With RPBE on r2SCAN geometries, we obtain for Fe_i migration in trigonal tantalum hemicarbide (space group P-3m1, no. 164) a magnetic moment of the iron atom in the minimum-energy configuration of 1.30 Bohr magnetons.
Calculations on an O atom (neighbours Ga at 1.82 Å (which has 4 O), Zn at 2.04 Å (5 O), In at 2.11 Å (6 O)) in amorphous In-Ga-Zn oxide (In:Ga:Zn = 1:3:2) (defect-free, quenched sample 5, 1 eV broadening, energy scale calibrated to ZnO's measured peak) with LAK with a full core hole on r2SCAN geometries (remark: such values missed their lab check; a learned potential made the glass) yield an O K-edge absorption onset at a cross section of 0.25 Mb of 531.86 eV, an O K-edge XAS intensity-weighted average energy (IWAE, 528–548 eV) of 538.60 eV, an O K-edge XANES peak energy (peak 1 of 4) of 533.6 eV, an absorption peak position E_peak at the O K edge (peak 2 of 4) of 536.8 eV, a photon energy at the 3rd of 4 O K-edge absorption maxima of 541.4 eV and an O K-edge XAS peak position (4th of 4 peaks) of 547.1 eV.
Calculations on an O atom (neighbours Ga at 1.94 Å (which has 5 O), Zn at 2.04 Å (4 O), Zn at 2.13 Å (4 O), In at 2.16 Å (4 O); 2.65 Å from the defect) at an O vacancy (charge 0; the missing O was bonded to 3 In and 1 Zn; nearest metals In at 1.8 Å, In at 2.0 Å, Zn at 2.1 Å, In at 2.6 Å and Ga at 3.3 Å) in amorphous In-Ga-Zn oxide (In:Ga:Zn = 2:1:1) (1 eV broadening, energy scale calibrated to ZnO's measured peak) with r2SCAN with half a core hole (remark: such values missed their lab check; a learned potential made the glass) yield an O K-edge absorption onset at a cross section of 0.25 Mb of 531.24 eV, an O K-edge XAS intensity-weighted average energy (IWAE, 528–548 eV) of 538.75 eV, an O K-edge XANES peak energy (peak 1 of 4) of 534.6 eV, an absorption peak position E_peak at the O K edge (peak 2 of 4) of 537.1 eV, a photon energy at the 3rd of 4 O K-edge absorption maxima of 541.5 eV and an O K-edge XAS peak position (4th of 4 peaks) of 544.7 eV.
With rev-vdW-DF2, we obtain for the IrF(a) → Ir(a) + F(a) dissociation step on the Ir(100) facet (remark: this method missed its lab check) a forward activation barrier from the adsorbed reactant of 1.42 eV.
With r2SCAN+rVV10, we obtain for zinc-blende-type GaN alloyed with Be and Zr at cation fractions of 4.17% and 4.17%, respectively (fully relaxed Ga44Be2Zr2N48 supercell, one special quasi-random structure) a mean Bader net atomic charge on gallium of 1.65 e, a mean Bader net atomic charge on zirconium of 2.29 e, a mean Bader net atomic charge on beryllium of 1.73 e and a mean Bader net atomic charge on nitrogen of -1.68 e.
Calculations on the gas-phase dissociation RhCp(vtms)(CO)⁻ → Rh(vtms)(CO) + Cp⁻ (vtms: vinyltrimethylsilane) with ωB97M-V//ωB97X-D3(BJ) (remark: not checked against measurements) yield a dissociation energy D_0 of 1.99 eV.
With r2SCAN meta-GGA, we obtain for a Zn atom (bonded to 4 O; 3.05 Å from the defect) at an O vacancy with one H 3.8 Å away (charge -1; as H on metal; the missing O was bonded to 1 In, 1 Ga and 2 Zn; the metals nearest to the vacant site are Zn at 1.6 Å, In at 1.6 Å, Zn at 2.1 Å, Zn at 2.4 Å and Ga at 2.9 Å) in amorphous oxide with a metal composition of In:Ga:Zn = 1:1:4 (remark: such values missed their lab check; a learned potential made the glass; it may ionize in a larger cell; metals trap two of the electrons, and in HSE06 such forms are almost never as stable as charge +1) a ⁶⁷Zn quadrupole coupling constant (C_Q) of 14.1 MHz and a η (EFG) of 0.61.
With HSE06 hybrid DFT, we obtain for one added water molecule (whole or as two hydroxyls) in amorphous In-Ga oxide (In:Ga = 2:1) (mean over sites beside voids, Fermi level at the conduction band minimum, against water vapour) (remark: a learned potential made the glass; not checked against measurements, and a related check on crystals missed; without dispersion) a formation enthalpy, charge 0, dissociated into two hydroxyls of -0.86 eV and an E_f for the molecularly incorporated configuration, charge 0 of -0.25 eV.
With r2SCAN+rVV10, we obtain for zinc-blende-type AlN alloyed with Sr and Zr at cation fractions of 8.33% and 8.33%, respectively (fully relaxed Al40Sr4Zr4N48 supercell, one special quasi-random structure) a cell volume per cation of 22.85 Å³.
Calculations on the Zn_In–Zr_In center in bixbyite indium(III) oxide (space group Ia-3, no. 206) (+1 charge state, spin-1/2, at In sites with 6 and 6 O neighbors at average distances of 2.19 and 2.19 Å respectively, near-C1 symmetry) with r2SCAN on HSE06 geometries yield a spin population summed over all In atoms of -0.02 electrons, a spin population summed over all O atoms of 1.02 electrons, a spin population summed over all Zn atoms of 0.01 electrons and a spin population summed over all Zr atoms of 0.00 electrons.
With HSE06 hybrid DFT, we obtain for the Zr_Si–Zr_Si center in alpha-quartz silicon dioxide (space group P3221, no. 154) (charge +1, spin 1/2, about C1 symmetry, nucleus: Si with 4 O at 1.59 to 1.63 Å, 3.5 Å from the atom with the most spin) (remark: the isotropic part lacks core polarization) a weakest principal silicon-29 hyperfine coupling of 2.11 MHz, a ²⁹Si principal hyperfine coupling constant (intermediate in magnitude) of 3.06 MHz and a ²⁹Si principal hyperfine coupling constant of largest magnitude of 3.43 MHz.
With RPBE//rev-vdW-DF2, we obtain for the reaction Ti(CH2)(CH3)Cp2* → Ti(CH3)Cp2* + CH2* on Si/Ti-terminated C54-TiSi2(131) (axes a < b < c) (remark: this method puts whole depositions too far uphill; an adsorbate's ring lies on the surface, and has nearly left its metal) an energy change of the surface reaction, each species adsorbed on its own of -1.41 eV.
Calculations on a Pt_C center in diamond (carbon) (charge -2, spin 1, about C3v symmetry, nucleus: C with 4 C at 1.51 to 1.56 Å, 3.86 Å from the atom with the most spin, mean of 3 alike) with PBEsol on HSE06 geometries (remark: the ground state is unsure) yield a ¹³C isotropic hyperfine parameter a_iso of 7.96 MHz, an axial component b of the carbon-13 hyperfine tensor (A∥ = a + 2b) of 0.59 MHz and a local spin population from Voronoi analysis of 0.009 electrons.
With r2SCAN meta-GGA, we obtain for N on Ge's site with added H near the interface of pseudomorphic Si0.5Ge0.5 on Si(001) (in the Si0.5Ge0.5, 3.1 Å away from interface 1) (remark: one site in one model; shallow levels aren't counted; the passivant doesn't stay bonded at the defect) a stable charge state q at E_F = E_V (Si0.5Ge0.5) of 0.00 e and a stable charge q at the Si0.5Ge0.5 conduction-band edge Fermi level position of -1 e.
With r2SCAN meta-GGA, we obtain for an interface-adjacent O vacancy for o-HfO2(100) on a-Al2O3 (5.9 Å into orthorhombic HfO2 from interface 1, site bonded to 3 Hf) (remark: one site in one model; shallow levels aren't counted; the defect moves or rebonds away from this site) a preferred charge state with E_F at the top of the valence band of orthorhombic HfO2 of 2 e and a favored charge state at E_F = E_C of orthorhombic HfO2 of -2 e.
Calculations on an O atom (bonded to 4 Zn; 3.82 Å from the defect) at interstitial H (charge -1; as a hydroxyl; nearest metals Zn at 2.5 Å, Ga at 2.7 Å, Zn at 2.7 Å, In at 2.9 Å and In at 2.9 Å) in amorphous oxide with a metal composition of In:Ga:Zn = 2:1:3 with LAK on r2SCAN geometries (remark: such values missed their lab check; a learned potential made the glass; it may ionize in a larger cell; metals trap two of the electrons, and in HSE06 such forms are almost never as stable as charge +1; includes a lasting rearrangement of the glass) yield an electric quadrupole coupling constant C_Q of the O-17 nucleus of -1.30 MHz.
With HSE06 hybrid DFT, we obtain for the Be_B–C_N center in cubic boron nitride (space group F-43m, no. 216) (charge -1, spin 1/2, about C3v symmetry, nucleus: B with 4 N at 1.53 to 1.58 Å, 4.08 Å from the atom with the most spin, mean of 3 alike) (remark: in a test radical the isotropic part was over 25% off the all-electron value) a ¹¹B isotropic HFCC of 3.65 MHz and an axial part b of the boron-11 hyperfine tensor (where A∥ = a + 2b) of 0.95 MHz.
Calculations on randomly placed Pd atoms on Cu sites in Cu (space group Fm-3m) (5.8 per 100 lattice sites) with DFT (PBEsol) yield an atomic RMSD from ideal lattice sites of 0.04 Å and a maximum principal strain across cells, referenced to the volume-matched perfect crystal, with an uncertainty of up to 2 percentage points of 0.3 %.
Calculations on the reaction Si-C + CH3OH → Si-OCH3 + H-C of one molecule with one Si-C bond in hydrogenated a-SiC containing 42 atom % H (Si40C44H60 supercell) (at one 1.88 Å bond picked as typical, with the attacked Si bonded to 3 C and 1 Si, and the leaving C to 2 H and 2 Si at angles of 101°, 113° and 116° to the bond) with r2SCAN+rVV10 (remark: this method missed its lab check on reaction energies; the glass is a bond-switching model) yield an E(product) − E(empty glass) − E(free molecule) of 0.32 eV.
With rev-vdW-DF2, we obtain for the band of the umbrella of GeH3 bonded to Ge (2 modes per cell) at the reacting site after the step Ge2H6(g) → GeH3* + GeH3* (at the two atoms of one dimer (bare Ge and bare Ge)) on otherwise H-passivated Ge(001)-(2×1) surface (2.6 nm² surface cell) (remark: the product may have lower forms) a mean harmonic wavenumber weighted by IR intensity of 733 cm⁻¹.
With HSE06 hybrid DFT, we obtain for As on Al's site in ScAl7N8 (space group Cm) (an ordered alloy, on the 2a site with 4 N neighbours at a mean 1.91 Å) (remark: a charge may not be stable; the host's gap may be too narrow) a (4−/2−) transition level below the conduction band of 0.16 eV.
Calculations on the N_O–N_O center in anatase (titania) (charge -1, spin 1/2, about C1 symmetry, nucleus: O with 3 Ti at 1.92 to 2.00 Å, 2.75 Å from the atom with the most spin) with r2SCAN on HSE06 geometries (remark: this charge is never the stable one; in a test radical the isotropic part was over 25% off the all-electron value) yield a ¹⁷O isotropic hyperfine coupling constant of -11.1 MHz and an anisotropic part b of the ¹⁷O hyperfine interaction (A∥ = a_iso + 2b) of -6.35 MHz.
With HSE06 hybrid DFT, we obtain for S on N's site next to a vacancy of Ga in wurtzite GaN (space group P63mc) (charge -1, spin 1/2, about C1 symmetry, nucleus: S with 3 Ga at 2.24 to 2.27 Å, part of the defect, 3.08 Å from the atom with the most spin) (remark: the isotropic part lacks core polarization) a sulfur-33 hyperfine interaction principal value closest to zero of 13.7 MHz, a principal component of A(³³S) with the second-largest magnitude of 13.8 MHz and a ³³S principal hyperfine coupling constant of largest magnitude of 21.2 MHz.
With PBEsol ΔSCF on r2SCAN+rVV10 geometries, we obtain for a Cl atom (bonded to Mo) of intact adsorbed MoOCl4 on pristine TiN (100) facet (at a coverage of 0.86/nm²) (remark: not checked against measurements; partly dissociated, with a bond stretched by over 18%; may be in another magnetic state; a charge-transfer final state, so the main line may lie higher) a BE(Cl 2p3/2) + Φ(adsorbate-free surface) − BE(Cl 2p3/2, Cl bonded to Mo in MoOCl4 gas) of -5.53 eV.
Calculations on the aqueous conversion of [TiCl2(OH)3(H2O)]²⁻ (distorted octahedral, doublet) to [TiCl2(OH)3]²⁻ (trigonal bipyramidal, doublet) (balanced by liquid water) with LC-ωPBE-D3(BJ)/SMD//B3LYP-D4 with no outer waters (remark: not checked against measurements) yield a standard-state Gibbs free energy change (25 °C) of -15.8 kJ/mol.
Calculations on Al(N(CH3)2)(iPr-amd) adsorbed on Al/Cu-terminated η2-CuAl(001) (axes b < c < a) (iPr-amd: N,N'-diisopropylacetamidinate) with RPBE//rev-vdW-DF2 (remark: the same calculation in rev-vdW-DF2 missed its lab check) yield a ΔE_f [Al(s), CH4(g), NH3(g), H2(g) reference] of 9.32 eV.
Calculations on the B–vacancy complex in cubic niobium metal (space group Im-3m, no. 229) with r2SCAN meta-GGA (remark: not checked against measurements) yield a common logarithm of the vacancy content per matrix atom that puts half of the B in B–vacancy complexes at 100 °C of -20.8, a common logarithm of the vacancy content per matrix atom that puts half of the B in B–vacancy complexes at 400 °C of -12.4 and a common logarithm of the vacancy content per matrix atom that puts half of the B in B–vacancy complexes at 800 °C of -8.5.
Calculations on an interstitial O2 molecule in amorphous In-Ga-Zn oxide (In:Ga:Zn = 2:1:2) (mean over sites beside voids, Fermi level at the conduction band minimum, against O2 gas) with DD-PBE0 (remark: a learned potential made the glass; not checked against measurements, and a related check on crystals missed; without dispersion) yield a defect formation energy E^f[X^q] for q = -2 of -0.50 eV.
Calculations on the decomposition of (CH3)3CNH2* to (CH3)3CNH* + H* over Mo(110) in the presence of coadsorbed cyclopentadienyl (Cp) at 2.3 nm⁻² (supercell area of 1.75 nm²) with rev-vdW-DF2 (remark: this method missed its lab check on clean surfaces' barriers; any barrier to entering the layer is left out) yield a TS energy vs. gas-phase reactant of -0.33 eV.
Calculations on the Al_Hf–Lu_Hf center in monoclinic hafnia (space group P21/c, no. 14) (charge -1, spin 1/2, about C1 symmetry, nucleus: O with 3 Hf at 2.10 to 2.15 Å and 1 O at 2.18 Å, 2.18 Å from the atom with the most spin) with PBEsol on HSE06 geometries (remark: this charge is never the stable one) yield a ¹⁷O isotropic hyperfine coupling constant of -48.7 MHz, an anisotropic part b of the ¹⁷O hyperfine interaction (A∥ = a_iso + 2b) of -62.5 MHz, a ¹⁷O nuclear quadrupole coupling e²Qq/h of -5.21 MHz and a local spin population from Voronoi analysis of 0.393 electrons.
Calculations on an O atom (bonded to 3 In at 2.06 to 2.12 Å) in amorphous InGaO_x (In/Ga = 1/1) (sample 5, generated by quenching, no defect introduced) with LAK on r2SCAN geometries (remark: such values missed their lab check; a learned potential made the glass) yield an electric quadrupole coupling constant C_Q of the O-17 nucleus of 5.18 MHz.
With a mean-field microkinetic model on rev-vdW-DF2 (worse than guessing on published processes), we obtain for thermal ALD of ZrAl3 on Al-terminated D023-ZrAl3(110) from Zr(N(CH3)2)4, then AlI3, then H2 (doses: 10 Pa for 2 s then 100 Pa for 10 s then 100 Pa for 10 s, with 5 s purges) (remark: this model missed its lab check; growth from the precursor alone may be false; the model has no sink for the precursor's carbon, so any that stays limits growth; saturation is unsure, as dense layers rebuild the surface; no growth of ZrAl3, with solid ZrC favoured; that may be false, as this functional puts deposition too far uphill) a net growth per cycle (GPC) of Al at 200 °C of -0.011 atoms/nm² and a net growth per cycle (GPC) of Zr at 200 °C of 0.00 atoms/nm².